We ran r2SCAN on CrNi7 [P4/mmm, #123] and found that its magnetization is 0.12 T and its spin polarization at the Fermi level is -76 %.
When La6PdAg2 [Amm2, #38] is calculated with r2SCAN, the magnetization is 0.063 T and the spin polarization at the Fermi level is -23 %.